With r2SCAN+rVV10, we obtain for wurtzite GaN with B on 16.7% of the cation sites ((0001) film at 0% biaxial strain, one quasi-random Ga40B8N48 cell) a (Z*_11 + Z*_22)/2 of Ga, mean, with axis 3 along c of 2.61 e, a mean Z*_zz of Ga (z ∥ c) of 2.77 e, a (Z*_11 + Z*_22)/2 of B, mean, with axis 3 along c of 2.40 e, a mean Z*_zz of B (z ∥ c) of 2.42 e, a (Z*_11 + Z*_22)/2 of N, mean, with axis 3 along c of -2.58 e and a mean Z*_zz of N (z ∥ c) of -2.71 e.